Computed values

Calculations on a single Ag adatom on Au(111) under 1.5% of biaxial tension with transition-state theory on RPBE with r²SCAN+rVV10's prefactor (remark: not checked against measurements) yield an adatom hop rate per path along the easy diffusion direction at 25 °C of 7.9e+10 s⁻¹.

With DFT (r2SCAN), we obtain for the point defect Si_{N} in tantalum nitride (P-62m, no. 189) (chemical potentials bounded by the elemental phases or spontaneous vacancy formation, competing compounds not considered) (remark: not checked against measurements; may not be converged with the cell's size) a dissolution energy of Si from bulk Si (Ta-rich) of 3.89 eV and a dissolution energy of Si from bulk Si (N-rich) of 6.59 eV.

Calculations on the reaction CH3* + H* → CH4(g) (recombinative desorption) at two top atoms that face each other across a trough (In-CH3 and Sb-H) on otherwise clean InSb(110) surface (A = 1.80 nm² per surface cell) with ωB97M-V//r²SCAN+rVV10 (remark: r2SCAN+rVV10 missed its lab check on barriers) yield an activation energy barrier (Ea) of 1.22 eV and a reverse activation energy from the adsorbed products of 2.45 eV.

Calculations on the reaction O-Mn(C5H5)* + NH3 → O-Mn(NH2)* + CpH (co-reactant's ligand exchange; following O-H* + MnCp2 → O-Mn(C5H5)* + CpH; the grafted Mn is bonded to one O and one OH of the surface) on silanol-terminated SiO2(101) in the α-cristobalite structure, αOH = 4.9 OH/nm² (single silanols only) (A = 1.63 nm² per surface cell) with transition-state theory on HSE06-D3(BJ)//r²SCAN+rVV10 (remark: r2SCAN+rVV10 missed its lab check on barriers; the products lie above the transition state; the reference surface isn't in its lowest form) yield a log₁₀ of the first-order rate constant for reaction from the adsorbed state, in s⁻¹, at 400 °C of 3.0.